formula  case  functional  remark  result
O at the Σ5 (310)[001] symmetric tilt grain boundary in fcc Rh  one solute atom per 0.91 nm²  GGA-PBEsol  only its sign in r2SCAN was checked against measurements  change in ideal work of separation per segregant atom, Rice-Wang thermodynamic model, segregant at its most favourable site on either fracture surface (negative if embrittling) -2.26 eV
Al in the Mo Σ17 (530)[001] symmetric tilt GB (bcc)  one solute atom per 0.87 nm²  r²SCAN  only its sign was checked against measurements  change in ideal work of separation per segregant atom, Rice-Wang thermodynamic model, segregant at its most favourable site on either fracture surface (negative if embrittling) -1.05 eV; areal change in separation energy caused by the solute, for the most favorable site on either fracture surface -0.19 J m-2